DFT results

At the DFT (PBE) level, Fe6AsP2 (P-6) shows a D(E) averaged from about 0.4 eV below to about 0.4 eV above E_F of 0.975 states/eV per atom, a spin polarization P close to the Fermi level of -64.09 %, a largest local magnetic moment (spin contribution) of 2.202 Bohr magnetons and a ΔH_mix relative to Fe2P (P-62m) and Fe2As (P-62m) of -13.19 meV atom⁻¹.